First-principles data

According to PBE0-1/3, Br6 Cs1 Ir1 K1 Rb1 (No. 216) (remark: doubtful: the cell and its end members may not have kept one structure) has an energy of mixing ΔE_mix (reference states: Cs2KIrBr6 and Rb2KIrBr6, both in space group Fm-3m) of 0.323 meV/atom.